Computed values

formula, case, functional, remark, result
"orthorhombic MgZnO2 (Pmc2₁) doped with Sn at 3.12% of the Mg sites, i.e. 6.6×10²⁰ Sn per cm³", "neutral dopants arranged periodically in an ordered alloy, fixed undoped r2SCAN cell, without spin-orbit interaction", TASK on r²SCAN geometries, not checked against measurements, calculated mean energy of the second-lowest impurity band in the gap (above the valence band edge) 1.71 eV; calculated bottom of the second-lowest impurity band in the gap (above the valence band edge) 1.66 eV; calculated top of the second-lowest impurity band in the gap (above the valence band edge) 1.72 eV; filling of the second-lowest impurity band in the gap 100 %; share on Sn of the second-lowest impurity band in the gap 29 %; share on Sn's neighbors of the second-lowest impurity band in the gap 56 %
O-site-doped In2O3 (Ia-3) with [I]/([I] + [O]) = 2.08% (9.5×10²⁰ cm⁻³), "neutral dopants in a periodic supercell, undoped r2SCAN lattice parameters, without SOC", r²SCAN, not checked against measurements, calculated mean energy of the second-lowest impurity band in the gap (above the valence band edge) 0.56 eV; calculated bottom of the second-lowest impurity band in the gap (above the valence band edge) 0.54 eV; calculated top of the second-lowest impurity band in the gap (above the valence band edge) 0.58 eV; filling of the second-lowest impurity band in the gap 100 %; share on I of the second-lowest impurity band in the gap 23 %; share on I's neighbors of the second-lowest impurity band in the gap 4 %